Relaxed structures from a DFT study of these cases:
- Hf in place of one Ti atom 0.2 Å below the TiN(100) surface
- Hf in place of one Ti atom 2.2 Å below the TiN(100) surface
- Hf in place of one Ti atom 4.2 Å below the TiN(100) surface

They can include metastable forms, forms that only their symmetry keeps from distorting, and reference structures, such as a clean host or a free molecule. Many lattices were held, and may come from another functional. Learned potentials proposed many of the starting structures, and made any amorphous part.

A slab (1 Hf, 48 N and 47 Ti atoms), relaxed in rev-vdW-DF2 with the first 32 atoms held:
96
Lattice="8.4645 0 0 0 8.4645 0 0 0 24.1" pbc="T T F"
N 0 0 5.5
Ti 2.116 0 5.5
N 4.232 0 5.5
Ti 6.348 0 5.5
Ti 0 2.116 5.5
N 2.116 2.116 5.5
Ti 4.232 2.116 5.5
N 6.348 2.116 5.5
N 0 4.232 5.5
Ti 2.116 4.232 5.5
N 4.232 4.232 5.5
Ti 6.348 4.232 5.5
Ti 0 6.348 5.5
N 2.116 6.348 5.5
Ti 4.232 6.348 5.5
N 6.348 6.348 5.5
Ti 0 0 7.616
N 2.116 0 7.616
Ti 4.232 0 7.616
N 6.348 0 7.616
N 0 2.116 7.616
Ti 2.116 2.116 7.616
N 4.232 2.116 7.616
Ti 6.348 2.116 7.616
Ti 0 4.232 7.616
N 2.116 4.232 7.616
Ti 4.232 4.232 7.616
N 6.348 4.232 7.616
N 0 6.348 7.616
Ti 2.116 6.348 7.616
N 4.232 6.348 7.616
Ti 6.348 6.348 7.616
N 0 0 9.736
Ti 2.116 -0.001 9.718
N 4.232 0 9.736
Ti -0.001 2.116 9.718
N 2.116 2.116 9.733
Ti 4.233 2.116 9.718
N 6.348 2.116 9.734
N 0 4.232 9.736
Ti 2.116 4.233 9.718
N 4.232 4.232 9.736
Ti 6.348 4.236 9.726
N 2.116 6.348 9.734
Ti 4.236 6.348 9.726
N 6.348 6.348 9.736
Ti 8.46 6.348 9.726
Ti 6.348 8.46 9.726
N 2.116 0 11.806
N 0 2.116 11.806
N 4.232 2.116 11.806
N 2.116 4.232 11.806
N 6.348 4.234 11.815
N 4.234 6.348 11.815
N 8.462 6.348 11.815
N 6.348 8.462 11.815
Ti 0.001 0.001 11.864
Ti 4.231 0.001 11.863
Ti 2.116 2.116 11.857
Ti 6.348 2.116 11.864
Ti 0.001 4.231 11.863
Ti 4.231 4.231 11.863
Ti 2.116 6.348 11.864
Ti 6.348 6.348 11.861
Ti 6.348 0.015 13.905
Ti 4.244 2.116 13.898
Ti 8.452 2.116 13.898
Ti 2.116 4.244 13.898
Ti 6.348 4.217 13.905
Ti 0.015 6.348 13.905
Ti 4.217 6.348 13.905
Ti 2.116 8.452 13.898
N 0.003 0.003 13.964
N 4.228 0.003 13.964
N 2.116 2.116 13.952
N 6.348 2.116 13.961
N 0.003 4.228 13.964
N 4.228 4.228 13.964
N 2.116 6.348 13.961
N 6.348 6.348 14.006
Ti 0.042 0.042 15.937
Ti 4.189 0.042 15.937
Ti 2.116 2.116 15.921
Ti 6.348 2.115 15.936
Ti 0.042 4.189 15.937
Ti 4.189 4.189 15.937
Ti 2.116 6.348 15.936
N 2.116 0.005 16.107
N 6.348 0.044 16.146
N 0.005 2.116 16.107
N 4.226 2.116 16.107
N 2.116 4.226 16.107
N 6.348 4.187 16.146
N 0.044 6.348 16.146
N 4.187 6.348 16.146
Hf 6.348 6.348 16.087

A slab (1 Hf, 48 N and 47 Ti atoms), relaxed in rev-vdW-DF2 with the first 32 atoms held:
96
Lattice="8.4645 0 0 0 8.4645 0 0 0 24.1" pbc="T T F"
N 0 0 5.5
Ti 2.116 0 5.5
N 4.232 0 5.5
Ti 6.348 0 5.5
Ti 0 2.116 5.5
N 2.116 2.116 5.5
Ti 4.232 2.116 5.5
N 6.348 2.116 5.5
N 0 4.232 5.5
Ti 2.116 4.232 5.5
N 4.232 4.232 5.5
Ti 6.348 4.232 5.5
Ti 0 6.348 5.5
N 2.116 6.348 5.5
Ti 4.232 6.348 5.5
N 6.348 6.348 5.5
Ti 0 0 7.616
N 2.116 0 7.616
Ti 4.232 0 7.616
N 6.348 0 7.616
N 0 2.116 7.616
Ti 2.116 2.116 7.616
N 4.232 2.116 7.616
Ti 6.348 2.116 7.616
Ti 0 4.232 7.616
N 2.116 4.232 7.616
Ti 4.232 4.232 7.616
N 6.348 4.232 7.616
N 0 6.348 7.616
Ti 2.116 6.348 7.616
N 4.232 6.348 7.616
Ti 6.348 6.348 7.616
N 0 -0.001 9.737
Ti 2.115 -0.001 9.721
Ti 6.349 -0.001 9.721
Ti 0 2.116 9.716
N 2.115 2.116 9.734
Ti 4.232 2.116 9.718
N 6.35 2.116 9.734
N 0 4.233 9.737
Ti 2.115 4.233 9.721
N 4.232 4.234 9.734
Ti 6.349 4.233 9.721
Ti 0 6.348 9.721
N 2.115 6.348 9.737
Ti 4.232 6.348 9.716
N 6.349 6.348 9.737
N 4.232 8.463 9.734
N 0 2.116 11.817
Ti 2.089 2.116 11.848
N 4.232 2.116 11.781
Ti 6.375 2.116 11.848
N 2.113 4.235 11.816
N 6.351 4.235 11.817
Ti 4.232 4.259 11.848
N 0 6.348 11.816
N 4.232 6.348 11.817
Ti 4.232 8.438 11.848
N 2.113 8.461 11.816
N 6.351 8.461 11.816
Ti 0 0 11.864
Ti 0 4.232 11.864
Ti 2.116 6.348 11.864
Ti 6.348 6.348 11.864
Ti 0 2.116 13.924
Hf 4.232 2.116 13.937
Ti 2.098 4.25 13.92
Ti 6.366 4.25 13.92
Ti 0 6.348 13.914
Ti 4.232 6.348 13.924
Ti 2.098 8.447 13.92
Ti 6.366 8.446 13.92
N 2.076 2.116 13.981
N 6.387 2.116 13.981
N 0 4.235 13.974
N 4.232 4.272 13.981
N 2.113 6.348 13.974
N 6.351 6.348 13.973
N 4.232 8.425 13.981
N 0 8.462 13.974
Ti 2.088 2.116 15.977
Ti 6.376 2.116 15.977
Ti 0 4.241 15.953
Ti 4.232 4.26 15.977
Ti 2.107 6.348 15.953
Ti 6.357 6.348 15.953
Ti 4.232 8.436 15.977
Ti 0 8.456 15.953
N 0 2.116 16.136
N 2.11 4.238 16.133
N 6.354 4.238 16.133
N 0 6.348 16.119
N 4.232 6.348 16.136
N 2.11 8.459 16.133
N 6.354 8.459 16.133
N 4.232 2.116 16.173

A slab (1 Hf, 48 N and 47 Ti atoms), relaxed in rev-vdW-DF2 with the first 32 atoms held:
96
Lattice="8.4645 0 0 0 8.4645 0 0 0 24.1" pbc="T T F"
N 0 0 5.5
Ti 2.116 0 5.5
N 4.232 0 5.5
Ti 6.348 0 5.5
Ti 0 2.116 5.5
N 2.116 2.116 5.5
Ti 4.232 2.116 5.5
N 6.348 2.116 5.5
N 0 4.232 5.5
Ti 2.116 4.232 5.5
N 4.232 4.232 5.5
Ti 6.348 4.232 5.5
Ti 0 6.348 5.5
N 2.116 6.348 5.5
Ti 4.232 6.348 5.5
N 6.348 6.348 5.5
Ti 0 0 7.616
N 2.116 0 7.616
Ti 4.232 0 7.616
N 6.348 0 7.616
N 0 2.116 7.616
Ti 2.116 2.116 7.616
N 4.232 2.116 7.616
Ti 6.348 2.116 7.616
Ti 0 4.232 7.616
N 2.116 4.232 7.616
Ti 4.232 4.232 7.616
N 6.348 4.232 7.616
N 0 6.348 7.616
Ti 2.116 6.348 7.616
N 4.232 6.348 7.616
Ti 6.348 6.348 7.616
Ti 2.116 0.031 9.703
N 4.234 0.002 9.742
Ti 6.348 0.001 9.723
N 8.462 0.002 9.742
Ti -0.001 2.116 9.723
N 2.116 2.116 9.743
Ti 4.233 2.116 9.723
N 6.348 2.116 9.743
Ti 2.116 4.201 9.703
N 4.234 4.23 9.742
Ti 6.348 4.231 9.723
N 8.462 4.23 9.742
N 2.116 6.348 9.7
Ti 4.263 6.348 9.703
N 6.348 6.348 9.743
Ti 8.433 6.348 9.703
N 2.116 0.038 11.826
N 6.348 0.001 11.826
N 4.233 2.116 11.826
N 8.462 2.116 11.826
N 2.116 4.193 11.826
N 6.348 4.23 11.826
N 4.27 6.348 11.826
N 8.426 6.348 11.826
Ti 4.257 0.024 11.88
Ti 8.439 0.024 11.88
Ti 2.116 2.116 11.885
Ti 6.348 2.116 11.877
Ti 4.257 4.207 11.88
Ti 8.439 4.207 11.88
Hf 2.115 6.348 11.863
Ti 6.348 6.348 11.885
Ti 0.009 2.115 13.932
Ti 4.222 2.116 13.932
Ti 6.348 4.241 13.932
Ti 6.348 8.454 13.932
Ti 2.116 0.026 13.957
N 4.235 0.003 13.992
N 8.461 0.003 13.992
N 2.116 2.116 13.986
N 6.348 2.116 13.986
Ti 2.116 4.205 13.957
N 4.235 4.228 13.992
N 8.461 4.228 13.992
N 2.115 6.348 14.033
Ti 4.258 6.348 13.957
N 6.348 6.348 13.986
Ti 8.437 6.348 13.957
Ti 4.234 0.002 15.967
Ti 8.462 0.001 15.967
Ti 2.116 2.116 15.968
Ti 6.348 2.115 15.958
Ti 4.234 4.23 15.967
Ti 8.462 4.229 15.967
Ti 2.116 6.348 15.992
Ti 6.348 6.348 15.968
N 2.116 0 16.146
N 6.348 0.003 16.132
N 4.236 2.116 16.132
N 8.461 2.115 16.132
N 2.116 4.231 16.146
N 6.348 4.228 16.132
N 4.233 6.348 16.146
N 8.463 6.348 16.146
